Computed values

rVV10 predicts that ZrTiSe4 in #10 has a calculated band gap Eg of 0.0 eV. PBEsol gives InAl5Sb6 in #6 ((001) biaxial strain, ε = +1%) a harmonic mean of the directional hole effective masses of 0.159 mₑ, a strain-induced change in total energy of 2.116 meV per atom and an average in-plane normal stress (+ tensile, − compressive) of 1.095 GPa. SevenNet-0 (machine-learned potential) gives Ga4Al3P3Sb4 in R3m (+0.8% biaxial strain in the (0001) plane) a strain-induced change in total energy of 0.855 meV per atom and an average in-plane normal stress (+ tensile, − compressive) of 0.655 GPa. PET-OMat-S (machine-learned potential) predicts that TaOsAgO6 in #149 ((0001) biaxial strain, ε = +1%) has a strain-induced change in total energy of 1.938 meV per atom and an average in-plane normal stress (+ tensile, − compressive) of 2.355 GPa. PET-OMAD-S (machine-learned potential) gives Pd2AlPb3 in #42 a softest optical mode frequency at q = 0 (negative if unstable) of 29.36 cm^-1. r2SCAN gives Rh3Ni3Ru2Al8 in P4/mmm a cell parameter a of 4.138 Å, a c lattice constant of 11.87 Å, a density of 7.375 g/cm³, a mean nearest-neighbor separation of 2.540 Å, a minimum distance from Ni to its nearest neighbors of 2.534 Å and a longest Ni bond length in the first coordination shell of 2.542 Å. PBEsol predicts that LaCaPO in #166 has a calculated band gap Eg of 1.9 eV. HSE06 predicts that KMgAsO4 in I-4 has a calculated lowest direct bandgap of 5.814 eV and a harmonic mean of the directional hole effective masses of 5.488 mₑ. r2SCAN predicts that Cd4MgSTe4 in #8 has a Mg-site bond distance averaged over the first neighbor shell of 2.445 Å. HSE06+D3 gives C14H12Br4 in #2 an electron effective mass m* of 1.10 mₑ. WC predicts that In4N2AsSb in #115 (remark: doubtful: it includes the strain energy of another functional's geometry) has a formation energy of 0.2 eV atom⁻¹. HSE06+BSE predicts that GeSiO4 in #43 (uniaxially strained by +1.5% along [001]) has a binding energy of the first direct exciton of 1.277 eV and a BSE refractive index at 589 nm of 1.619. PBEsol predicts that CdMg2ZnS4 in #156 (P3m1 chemical order, 30% hetero-pairs) has a formation energy of -1.1 eV atom⁻¹. HISS predicts that Mo2WPt6Cu3 in #65 ((001) biaxial strain, ε = -2%) has a DOS near EF (about ±0.4 eV) of 0.394 states/eV per atom. PBEsol predicts that Hg3Cu7 in C2/m has a formation energy of 0.1 eV atom⁻¹. MS-PBEl gives Zr4P3O in #65 (applied [001]–[010] shear of +3.6%) a DOS near EF (about ±0.2 eV) of 0.518 states/eV per atom, a strain-induced change in total energy of 3.341 meV per atom and a shearing stress of 1.748 GPa.